monoclinic Cs2CaThTe4 [P2/m, No. 10]; r2SCAN+rVV10; electrons per atom (filled shells, Cs 5p): 6.0; band centre from the valence band top (filled shells, Cs 5p): -8.39 eV; electrons per atom (filled shells, Th 6d): 2.3; electrons per atom (filled shells, Th 5f): 0.6; band centre from the valence band top (filled shells, Th 5f): -0.79 eV; electrons per atom (filled shells, Te 5s): 1.8
orthorhombic SrCePd2Sn4 [Amm2, No. 38]; r2SCAN; electrons per atom (filled shells, Sn 5s): 1.4; band centre from the Fermi level (filled shells, Sn 5s): -7.63 eV; electrons per atom (filled shells, Sn 5p): 2.9; band centre from the Fermi level (filled shells, Sn 5p): -2.76 eV
tetragonal Hf2Zn2Al [P4/mbm, No. 127]; r2SCAN; electrons per atom (filled shells, Hf 5d): 3.3; band centre from the Fermi level (filled shells, Hf 5d): -2.16 eV; electrons per atom (filled shells, Zn 3d): 9.9; band centre from the Fermi level (filled shells, Zn 3d): -7.73 eV; electrons per atom (filled shells, Al 3p): 3.0; band centre from the Fermi level (filled shells, Al 3p): -3.12 eV
tetragonal Na5CoO2S [P4/mmm, No. 123]; r2SCAN; electrons per atom (filled shells, Co 3d): 7.5; band centre from the valence band top (filled shells, Co 3d): -1.79 eV; electrons per atom (filled shells, O 2p): 5.3; band centre from the valence band top (filled shells, O 2p): -4.12 eV; electrons per atom (filled shells, S 3p): 5.4; band centre from the valence band top (filled shells, S 3p): -2.47 eV